{"formula": "rutile titanium(IV) oxide", "case": "missing Ti atom (V_Ti), charge 0, spin 1, about C1 symmetry, nucleus: Ti with 6 O at 1.80 to 2.06 Å, 4.04 Å from the atom with the most spin", "xc": "PBEsol on HSE06 geometries", "remark": "the state is in doubt", "⁴⁷Ti Fermi contact term a_iso [MHz]": -0.39, "⁴⁷Ti anisotropic hyperfine coupling b (A∥ = a + 2b) [MHz]": -0.13, "Voronoi spin population of the atom [electrons]": 0.002}